elementary step Al(CH3)2F* → Al(CH3)2* + F* on the Al-terminated (110) surface of γ-TiAl by harmonic transition-state theory on RPBE//rev-vdW-DF2 → log10(k_f/s⁻¹) at 200 °C 8.0, log10(k_f/s⁻¹) at 300 °C 8.9, log10(k_f/s⁻¹) at 400 °C 9.5, log10 k_b (s⁻¹ per site, unit coverages) at 300 °C 12.5, base-10 logarithm of the reactive sticking coefficient at 300 °C -3.8